compound & symmetry & theory & surface energy σ [J m⁻²] \\
\hline
Y$_{2}$CuO$_{4}$ (311) & Cmce & r2SCAN & 1.10 \\